Simulation summary

r2SCAN meta-GGA gives Zr_Hf in HfTaGe (space group I4/mmm) (doped with 10% zirconium) a density of states within about 0.4 eV of the Fermi energy of 0.420 states/eV per atom.